Computed values

HfZrO4 (space group Pc), Al on Hf's site next to Ti on Hf's site, polar orthorhombic phase, Hf and Zr in alternate (001) planes, charge -2, spin 1/2, about C1 symmetry, nucleus: O with 2 Zr at 2.09 to 2.22 Å, 1 Al at 2.10 Å and 1 Ti at 2.12 Å, 2.12 Å from the atom with the most spin by r2SCAN on HSE06 geometries (remark: the sign means little, as η is near 1) -> oxygen-17 quadrupole coupling constant (QCC) 0.81 MHz